Calculated properties

G0W0@ωB97X-D3(BJ)//ωB97X-D3(BJ) run on gaseous BMe2(dmp), name: (3-dimethylaminopropyl)dimethylborane (remark: not checked against measurements) finished: IE of occupied level 19, numbered from the top with degenerate levels merged = 20.8 eV, IE of occupied level 20, numbered from the top with degenerate levels merged = 21.8 eV, IE of occupied level 21, numbered from the top with degenerate levels merged = 22.4 eV, IE of occupied level 22, numbered from the top with degenerate levels merged = 23.7 eV, IE of occupied level 23, numbered from the top with degenerate levels merged = 24.7 eV, IE of occupied level 24, numbered from the top with degenerate levels merged = 29.7 eV
G0W0@ωB97X-D3(BJ)//ωB97X-D3(BJ) run on gaseous Si(nBu)F2, name: butyldifluorosilicon (remark: not checked against measurements) finished: IE of occupied level 19, numbered from the top with degenerate levels merged = 19.8 eV, IE of occupied level 20, numbered from the top with degenerate levels merged = 21.3 eV, IE of occupied level 21, numbered from the top with degenerate levels merged = 23.8 eV, IE of occupied level 22, numbered from the top with degenerate levels merged = 25.7 eV, IE of occupied level 23, numbered from the top with degenerate levels merged = 37.1 eV
G0W0@ωB97X-D3(BJ)//ωB97X-D3(BJ) run on gaseous MoCl4(thf)2, name: tetrachlorobis(tetrahydrofuran)molybdenum (remark: not checked against measurements) finished: IE of occupied level 19, numbered from the top with degenerate levels merged = 13.0 eV, IE of occupied level 20, numbered from the top with degenerate levels merged = 13.1 eV, IE of occupied level 21, numbered from the top with degenerate levels merged = 13.4 eV, IE of occupied level 22, numbered from the top with degenerate levels merged = 13.5 eV, IE of occupied level 23, numbered from the top with degenerate levels merged = 13.9 eV, IE of occupied level 24, numbered from the top with degenerate levels merged = 14.6 eV